First-principles data

Formula  Space group  System  Method  Result  measured
GeSn8C  R3m  at 1 GPa  DFT-r2SCAN  cell parameter a 4.347 Å; cell length c 54.21 Å; ρ 5.808 g/cm³; mean nearest-neighbor separation 2.587 Å; shortest C nearest-neighbour distance 2.186 Å; maximum distance from C to its first-shell neighbors 2.186 Å  -
Ge5Si2C7  No. 160  -  r2SCAN+rVV10  cell parameter a 2.890 Å; cell length c 69.26 Å; ρ 5.005 g/cm³; mean nearest-neighbor separation 1.881 Å  -
SnS  Imm2  -2% uniaxial strain along [001]  rev-vdW-DF2  cell parameter a 4.164 Å; lattice constant b 5.815 Å; cell length c 4.032 Å; ρ 5.129 g/cm³; mean nearest-neighbor separation 2.897 Å; shortest Sn nearest-neighbour distance 2.897 Å  unstrained SnS (orthorhombic, Pnma): density = 5.08 g/cm³
rhombohedral GaLaO3  -  at 4.5 GPa  DFT-HSE06  cell parameter a 5.492 Å; cell length c 13.22 Å; ρ 7.405 g/cm³; mean nearest-neighbor separation 2.049 Å; shortest Ga nearest-neighbour distance 1.962 Å; maximum distance from Ga to its first-shell neighbors 1.962 Å  GaLaO3 (perovskite, Pnma) at ambient pressure: density = 7.208 g/cm³ (from unit-cell volume); GaLaO3 (trigonal, R-3c) at ambient pressure: a = 5.543, c = 13.437 Å